{"formula": "initially bare Cu(110), after adsorbing 2.8 O per nm²", "case": "reaction H2O(g) → O(surface) + H2(g), 0.72 nm² cell", "xc": "r²SCAN+rVV10", "remark": "this method missed its lab check; a rebuilt layer, which a real surface needn't reach", "mean ΔE_rxn from zero up to this coverage [eV]": 0.45}
{"formula": "hydroxylated monoclinic ZrO2(-111) with 4.5 bridging OH nm⁻²", "case": "reaction BuPO3H2 → O2P(OH)Bu* + H* (by O-H scission; BuPO3H2 = butylphosphonic acid), simulation cell cross-section 1.33 nm²", "xc": "optB88-vdW//r²SCAN+rVV10", "remark": "r2SCAN+rVV10 missed its lab check on barriers; a lower path may exist; includes a rearrangement of the surface", "activation barrier from the adsorbed state [eV]": 0.01}